{"formula": "the reaction 2 Al(CH3CH(CH2)CH3)3(g) + IrCp(CO)2(g) → IrAl(s) + AlCp(g) + 6 CH3C(CH2)CH3(g) + 2 CO(g) + 3 H2(g)", "xc": "optB88-vdW//rev-vdW-DF2", "remark": "this method missed its lab check, putting depositions too far uphill", "electronic reaction energy [eV]": 4.28, "reaction free energy with each gas at 1 bar (200 °C) [eV]": -2.95, "reaction free energy with each gas at 1 bar (300 °C) [eV]": -4.25, "reaction free energy with each gas at 1 bar (400 °C) [eV]": -5.55}
{"formula": "gas-phase reaction CoCp(CO) + cyclo[NHSiH2NHSiH2] → CoH(cyclo[NSiH2NHSiH2])Cp(CO)", "case": "second reactant: a molecular model of a silazane ring of two Si; surface modeled: silicon nitride", "xc": "ωB97M-V//ωB97X-D3(BJ)", "Eckart tunneling factor at the highest transition state (100 °C, singlet path)": 2.1, "Eckart tunneling factor at the highest transition state (200 °C, singlet path)": 1.6, "Eckart tunneling factor at the highest transition state (300 °C, singlet path)": 1.3, "Eckart tunneling factor at the highest transition state (400 °C, singlet path)": 1.2}
{"formula": "C", "sg": "Fd-3m, #227", "case": "substitutional Mn atom, ground-state configuration in each charge state", "xc": "r²SCAN", "transition level above valence band (+1/0) [eV]": 1.02, "pressure coefficient of the transition level's height above the valence band (+1/0) [meV/GPa]": -1, "pressure coefficient of the transition level's depth below the conduction band (+1/0) [meV/GPa]": 6}
{"formula": "Ni_4 on α-cristobalite SiO2(101) with 4.9 F/nm²", "case": "lowest-energy isomer identified, without surface reaction", "xc": "r²SCAN+rVV10", "remark": "this method missed its lab check", "energy per atom relative to the bulk metal [eV]": 2.56, "binding energy per atom against free atoms (positive if bound) [eV]": 2.29}
{"formula": "F_O defect in amorphous InGaZnO4 with a low mass density of 5.53 g cm⁻³", "case": "E_F = E_C, μ = ½E(F2) and ½E(O2), site with original d(O–Ga) = 1.81 Å, d(O–Zn) = 1.92 Å, d(O–In) = 2.13 Å", "xc": "HSE06", "remark": "a learned potential made the glass; not checked against measurements; one site in one model", "formation energy (charge +1) [eV]": -0.37, "formation energy (charge -1) [eV]": 0.23}
{"formula": "short-circuited TiB2(0001)/HfO2(001)/TiB2(0001) capacitor with a polar Pca2_1 film and B-terminated electrodes", "case": "single-domain film of 8 cation layers, sharp interfaces, TiB2 (AlB2 structure) strained to the film lattice, P relative to cubic fluorite", "xc": "RPBE on r²SCAN+rVV10 geometries", "remark": "the same calculation in r2SCAN+rVV10 missed its lab check; includes any change in the interface's bonding", "change in the electron barrier on polarization switching (pointing away from the electrode minus toward it) [eV]": -0.49}
{"formula": "rutile-type TiO2 with 1 Zr substituted for Ti per 8 formula units", "case": "(001) film at +2% biaxial strain, space group P1, the ideal rutile cell's axes a ≤ b, single domain at 0 K and fixed strain", "xc": "PBEsol", "remark": "the same calculation in r2SCAN+rVV10 missed its lab check; functionals disagree on how polar it is; the cell is polar, so this may be a frozen ferroelectric's response; undoped rutile TiO2 comes out much too soft", "permittivity between fields of ±1 MV/cm (normal to the film)": 200, "polarization induced by 1 MV/cm (normal to the film, in the stiffer sense) [μC/cm²]": 17.24, "energy density stored at 1 MV/cm (normal to the film, in the stiffer sense) [J/cm³]": 8.37}
{"formula": "hydroxylated m-HfO2(-111) slab with 2.3 singly coordinated and 2.3 bridge-bonded OH groups per nm² of surface", "case": "I atom (in HfI3; bonded to Hf) of the adsorbed product of the step O-H* + HfI4 → O-HfI3* + HI, coverage 0.76 × 10¹⁴ cm⁻²", "xc": "HSE06 ΔSCF on r²SCAN+rVV10 geometries", "remark": "its lab check passed, but had no case like this; the product may have lower forms", "core-level I 3d5/2 binding energy (from the vacuum level of the adsorbate-free surface, calibrated to one measured line) [eV]": 624.09}
{"formula": "interstitial Al solute atom in organically modified silicate glass (SiCOH) with two methyl groups to every three Si", "case": "q = +2, E_F = E_g/2 above the VBM, average of the lowest-energy sites of all cells", "xc": "DD-PBE0 on r²SCAN geometries", "remark": "not checked against measurements; the glass is a bond-switching model", "solution energy (against a free Al atom) [eV]": -0.95}
{"formula": "rutile-type IrO2", "xc": "PBEsol", "remark": "not checked against measurements", "electron-phonon coupling constant λ": 0.155, "transport electron-phonon coupling constant λ_tr (along a)": 0.169, "transport electron-phonon coupling constant λ_tr (along c)": 0.159, "logarithmic average phonon energy ω_log [meV]": 47.1}
{"formula": "β-phase Si3N4(0001) with surface group densities of 6.0 nm⁻² (NH2) and 6.0 nm⁻² (NH)", "case": "reaction N-H* + WF6 → N-WF5* + HF (first ligand exchange), 1.50 nm² slab cell", "xc": "RPBE//r²SCAN+rVV10", "remark": "not checked against measurements; other bonds change too", "adsorption energy before reaction (negative if bound) [eV]": 0.32, "reaction energy (from the separated reactants to the separated products) [eV]": -0.04, "reaction energy (from the separated reactants to the adsorbed products, before desorption) [eV]": 0.49, "desorption energy of the gaseous product [eV]": -0.53}
{"formula": "Si(100)-(2×1):F with one F on each dimer atom", "case": "etch step (*Ge)2(*GeF)SiF → the surface without it + SiF2(g) (SiF2 leaving, with its neighbour's F; Ge in place of three of the site's Si neighbours), lateral cell area of 1.18 nm²", "xc": "RPBE//r²SCAN+rVV10", "remark": "r2SCAN+rVV10 missed its lab check on barriers; for the first to leave a perfect terrace; the products lie above the transition state; the saddle covers only part of the step", "activation barrier [eV]": 2.29, "overall barrier (largest rise from any state to a later one, desorption included) [eV]": 2.29}
{"formula": "HfCuSiAs", "sg": "P4/nmm, #129", "case": "r2SCAN-relaxed structure", "xc": "LAK + Boltzmann transport with a constant mean free path", "remark": "not checked against measurements", "transverse orbital magnetoresistance Δρ/ρ (averaged over three axes, with field times mean free path at 100 T nm) [%]": 2.6, "transverse orbital magnetoresistance Δρ/ρ (averaged over three axes, with field times mean free path at 1000 T nm) [%]": 100, "longitudinal orbital magnetoresistance Δρ/ρ (averaged over three axes, with field times mean free path at 100 T nm) [%]": 1.6, "longitudinal orbital magnetoresistance Δρ/ρ (averaged over three axes, with field times mean free path at 1000 T nm) [%]": 48}
{"formula": "aqueous-phase scission of the gallium–oxygen bond in Ga(OH)2(H2O)-OGa(OH)2(H2O) (a molecular model for Ga2O3) by the OH⁻ ion", "case": "3 more waters included explicitly, 1 mol dm⁻³ etchant, proceeds by hydrolysis", "xc": "r²SCAN-D4/SMD//B3LYP-D4", "remark": "this method missed its lab check; the metal has fewer neighbors than in many solids, so may react far more easily than its film; the metal may hold too few waters; ωB97M-V's barriers on metals are below measured ones; forms with a further bridge, which can be much lower, were left out", "Gibbs energy barrier at 25 °C (largest rise from the reactants or any minimum reached first) [kJ/mol]": 25.9, "log10 of the Eyring rate per bond in s⁻¹ (25 °C, 1 mol/L of etchant)": 8.2}
{"formula": "native oxide of tungsten, modeled as amorphous WO3 with 4.1 OH per nm²", "case": "tricarbonyl(trimethylenemethane)ruthenium adsorbed on a full inhibitor layer of acetic acid (bound by AcOH + OH* → C2H3O2* + H2O; 3.4 per nm²), less one molecule per cell,, lateral cell area 1.46 nm², under 10 Pa of gas", "xc": "transition-state theory on optB88-vdW//r²SCAN+rVV10", "remark": "not checked against measurements; one patch of a glass that a learned potential made; with estimated vibrations", "log10 of the equilibrium fractional coverage by the intact molecule, ignoring reactions (250 °C)": -5.3}
{"formula": "Ni4Au2Si7", "sg": "C2/m, #12", "case": "r²SCAN geometry, b < c < a setting", "xc": "PBEsol + Boltzmann transport with a constant mean free path", "remark": "the same calculation in r2SCAN missed its lab check; so anisotropic that a polycrystal's value can lie far from the mean", "apparent carrier density from the size of the mean Hall coefficient at 295 K [×10²² cm⁻³]": 0.865, "Hall mobility at 295 K per nm of mean free path [cm²/(V s)]": 2.97}
{"formula": "monoclinic ZrO2", "sg": "P2_1/c, #14", "case": "Cl atom occupying an O lattice site adjacent to a Ge atom occupying a Zr lattice site, charge +1, on the O site with 3 Zr at 2.05 to 2.16 Å, atom: Cl with 1 Ge at 2.32 Å, 2 Zr at 2.50 to 2.53 Å and 8 O at 2.70 to 2.99 Å, part of the defect", "xc": "HSE06 ΔSCF on r²SCAN geometries", "remark": "such values missed their lab check, which had only other elements", "core-level Cl 2p binding-energy shift (relative to Cl on O's site at charge +1) [eV]": -0.12}
{"formula": "vitreous Si4O5N2", "case": "one Kr atom, at one supercell's bottleneck, ringed by 8 Si, 4 N and 4 O atoms and centred 1.77 Å from the nearest atom of the empty host, with a closest Kr–O contact of 2.53 Å", "xc": "transition-state theory on r²SCAN+rVV10", "remark": "not checked against measurements; a learned potential made the glass; uncertain by an order of magnitude or more; a real film may be far more permeable", "log10 of the permeability in mol/(m s Pa) (that cell's, dilute gas, 25 °C)": -79.3, "log10 of the permeability in mol/(m s Pa) (that cell's, dilute gas, 200 °C)": -55.4, "log10 of the permeability in mol/(m s Pa) (that cell's, dilute gas, 400 °C)": -43.3, "log10 of the permeability in mol/(m s Pa) (that cell's, dilute gas, 900 °C)": -31.0}
{"formula": "4H-SiC", "case": "C self-interstitial adjacent to a H interstitial, 4H polytype, charge +1, Cs symmetry, local vibrational mode: the 5th highest of 6, mostly of atoms other than the defect's H and C", "xc": "r²SCAN", "remark": "may lie within the host's longitudinal optical band", "share of the mode's kinetic energy (on a C 1.34 Å from the defect's C)": 0.59, "share of the mode's kinetic energy (on a nearby Si, the higher in share of 2 such)": 0.11, "share of the mode's kinetic energy (on a nearby Si, the lower in share of 2 such)": 0.06, "share of the mode's kinetic energy (on the defect's H)": 0.05}
{"formula": "Ru", "sg": "P6_3/mmc, #194", "case": "uniaxial tension along [2-1-10] superimposed on a constant hydrostatic pressure of 4 GPa, other stress components relaxed, stress and strain relative to the hydrostatic state", "xc": "r²SCAN", "strain enthalpy (at 13.8% tensile strain) [meV/atom]": 250.2, "strain enthalpy (at 15% tensile strain) [meV/atom]": 280.0}
{"formula": "Rh", "sg": "Fm-3m, #225", "case": "interstitial O diffusion, rate-limiting transition state for 3D diffusion, O adjacent to 3 Rh", "xc": "r²SCAN", "vibrational energy ħω of O in the fixed host (lower of two modes across the path) [meV]": 76, "vibrational energy ħω of O in the fixed host (higher of two modes across the path) [meV]": 76}
{"formula": "diffusion of the interstitial H in bulk CsCl-type RhAl", "xc": "RPBE", "remark": "not checked against measurements", "migration barrier [eV]": 0.34}
{"formula": "decomposition of adsorbed cyclic CH(O)CHCHCHCH to adsorbed cyclopentadienyl and adsorbed atomic oxygen on the (111) surface of molybdenum", "xc": "harmonic transition-state theory on rev-vdW-DF2", "remark": "this method missed its lab check on barriers", "log10 of the forward rate constant in s⁻¹ (200 °C)": 10.6, "log10 of the forward rate constant in s⁻¹ (300 °C)": 11.1, "log10 of the forward rate constant in s⁻¹ (400 °C)": 11.5, "log10 of the backward rate constant in s⁻¹ (300 °C, per site at unit coverages)": -2.2}
{"formula": "isolated system of one neutral nitrogen atom and one neutral tin atom", "case": "pair potential normalized to the Coulomb repulsion of the bare nuclei, lowest electronic state obtained", "xc": "scalar-relativistic r²SCAN", "remark": "not checked against measurements", "screening function (0.15 Å apart)": 0.340, "screening function (0.2 Å apart)": 0.264, "screening function (0.25 Å apart)": 0.205, "screening function (0.3 Å apart)": 0.161, "screening function (0.35 Å apart)": 0.130, "screening function (0.4 Å apart)": 0.107}
{"formula": "amorphous In-Ga-Zn oxide (In:Ga:Zn = 2:1:3)", "case": "O atom (bonded to 1 In, 1 Ga and 2 Zn; 2.99 Å from the defect) at interstitial H (charge -1; as H on metal; nearest metals Zn at 1.6 Å, Zn at 1.9 Å, Zn at 2.8 Å, Zn at 3.0 Å and In at 3.1 Å)", "xc": "HSE06 on r²SCAN geometries", "remark": "such values missed their lab check; a learned potential made the glass; the structure isn't a minimum in HSE06; usually not the lowest form at this charge", "quadrupole coupling C_Q of ¹⁷O [MHz]": -3.93}
{"formula": "added Al atom in a-Pd80Si20", "case": "relaxed from the largest voids, site-averaged", "xc": "RPBE on r²SCAN geometries", "remark": "not checked against measurements; a learned potential made the glass; other atoms move most in some hops", "solution energy at the easiest hop's saddle (against bulk Al) [eV]": -0.82}
{"formula": "a-In–Ga–Zn–O with cation ratio In:Ga:Zn = 3:1:2", "case": "Zn atom (neighbours O at 1.90, 1.91 and 2.04 Å; H at 1.68 Å; nearest metal Zn at 2.92 Å; 1.68 Å from the defect) at an O vacancy holding one H (charge -1; as H on metal; the missing O was bonded to 3 In and 1 Zn; nearest metals Zn at 1.7 Å, In at 2.1 Å, In at 2.4 Å, In at 2.5 Å and In at 3.5 Å)", "xc": "r²SCAN", "remark": "such values missed their lab check; a learned potential made the glass; it may ionize in a larger cell; metals trap two of the electrons, and in HSE06 such forms are almost never as stable as charge +1", "quadrupole coupling C_Q of ⁶⁷Zn [MHz]": -19.1, "field-gradient asymmetry η": 0.77}
{"formula": "reactant complex of the gas-phase ligand exchange IrCp(CO)2 + Al(CH3)3 → Ir(CH3)(CO)2 + Al(CH3)2Cp", "case": "total electron spin 0", "xc": "r²SCAN-D4//ωB97X-D3(BJ)", "remark": "not checked against measurements", "enthalpy at 298 K relative to the separated reactants [kJ/mol]": -59.9}
{"formula": "aqueous-phase scission of the silicon–oxygen bond in SiF3-OSiF3 (a molecular model for SiO2) by the OH⁻ ion", "case": "3 added explicit waters, c(etchant) = 1 mol/L, along the associative path", "xc": "PBE0-D3(BJ)/SMD//B3LYP-D4", "remark": "this method missed its lab check", "Gibbs energy barrier at 25 °C (largest rise from the reactants or any minimum reached first) [kJ/mol]": 50.1, "log10 of the Eyring rate per bond in s⁻¹ (25 °C, 1 mol/L of etchant)": 4.0}
{"formula": "TiSi", "sg": "Pnma", "xc": "RPBE", "remark": "not checked against measurements", "Schottky defect formation energy per formula unit (defects far apart) [eV]": 4.19, "antisite pair formation energy (defects far apart) [eV]": 6.42, "Ti Frenkel pair formation energy (defects far apart) [eV]": 7.91, "Si Frenkel pair formation energy (defects far apart) [eV]": 6.12}
{"formula": "Si3Ge (P-4m2) with Ga on 12.5% of the Ge sites (1.5×10²¹ cm⁻³)", "case": "ordered alloy, periodic array of neutral dopants, at the undoped r2SCAN lattice, no spin-orbit coupling", "xc": "r²SCAN", "remark": "not checked against measurements", "Fermi level below the valence band edge (undoped host with as many holes in jellium) [eV]": 0.428}
{"formula": "clean NiSi(010) (Pnma setting, b the shortest axis)", "case": "Si atom (in ClSi; bonded to Cl, and to Ni and 2 Si of the surface) of reacted SiCl2 (split into ClSi (on Ni and Si) and Cl (on Si)), coverage 0.89 × 10¹⁴ cm⁻²", "xc": "r²SCAN ΔSCF on r²SCAN+rVV10 geometries", "remark": "its lab check passed, but had no case like this; the thin slab distorts; the surface is metastable, as it has a lower form; other products may be lower", "core-level Si 2p3/2 binding energy (from the Fermi level, calibrated to one measured line) [eV]": 99.75, "core-level Si 2p3/2 binding-energy shift (relative to the substrate's own line) [eV]": 0.18, "initial-state part of the Si 2p3/2 shift (relative to the substrate's own line) [eV]": 0.21, "final-state (screening) part of the Si 2p3/2 shift (relative to the substrate's own line) [eV]": -0.03}